Computed values

compound; space group; system; experimental value; theory; remark; result
orthorhombic AlBiTe (aluminum bismuth telluride); Cmc21; -; -; rSCAN; doubtful: it includes the strain energy of another functional's geometry; enthalpy of formation -0.16 eV per atom
tetragonal SnCs2Cl5Br; I4mm; lattice parameters set to Cs2GeCl5Br values; -; DFT (PBEsol); -; "elastic constant C33 21.75 GPa; elastic constant C44 10.08 GPa; Poisson's ratio νH in the Hill approximation 0.280; vL (polycrystal) 2.543 km s⁻¹; vt (polycrystal) 1.406 km s⁻¹; elastic Debye temperature θD 149.8 K"
AlPTe2Se2; P1; -; -; DFT (r2SCAN); -; V/N 30.6 Å3/atom
monoclinic MgGeIn2Ga2O8; Cm; -; -; DFT (r2SCAN); -; V/N 11.9 Å3/atom
trigonal ordered Hf0.5Zr0.5CuGa; P-3m1; -; -; PET-OMAD-S (machine-learned potential); doubtful: the cells may differ in a second way, such as a distortion that only some of them made, so their differences needn't come from the stated change; total energy minus that of the P-6m2 configuration in which 50% of pairs are unlike -1.254 meV/atom
monoclinic C26H8F4N4S2; P21/c; at 1 GPa; -; DFT (LDA); doubtful: the gap is so narrow that the bands may be inverted; electron effective mass 1.91 m₀
trigonal HfPd2O6 (hafnium palladium oxide); P-31m; -; -; MACE-MPA-0+D3(BJ) (machine-learned potential); -; "G_VRH 77.07 GPa; Young's modulus (Voigt–Reuss–Hill average) 205.2 GPa; elastic constant C11 320.0 GPa; elastic constant C12 167.2 GPa; elastic constant C13 168.3 GPa; elastic constant C33 215.9 GPa"
monoclinic Co-Ga-Al-In compound Co3GaAl2In; C2/m; -; -; DFT (LDA); -; "near-Fermi-level density of states (DOS, window half-width ≈ 0.2 eV) 0.662 states/eV per atom; spin polarisation near the Fermi level -8.52 %; max. atomic spin moment ms 0.193 μB"
Nb8Re; I4/mmm; at 4 GPa; -; DFT (PBEsol); -; near-Fermi-level density of states (DOS, window half-width ≈ 0.2 eV) 1.060 states/eV per atom
hexagonal Sr-Ag-Ga compound SrAg2Ga3; P6/mmm; -; -; DFT (r2SCAN); -; "length of lattice vector a 5.608 Å; lattice constant c 4.439 Å; mass density 7.040 g cm⁻³; avg. NN distance rNN 2.829 Å"
2H-WSe2; P63/mmc; -; refractive index = 4.5; DFT (r2SCAN); -; "absorption edge at α = 10 μm⁻¹ 1.817 eV; optical reflectance for 589 nm light 38.30 %; real refractive index (589 nm) 4.190; absorption index k at 589 nm 0.479; real refractive index (193 nm) 1.789; absorption index k at 193 nm 2.376"
BaCaRuBO6; F-43m; -; -; DFT (r2SCAN); not the ground state; enthalpy of formation -1.83 eV per atom